Crystal	Symmetry	Functional	Computed E_gap [eV]
BeHg3S4	P-43m	DFT-HSE06	1.20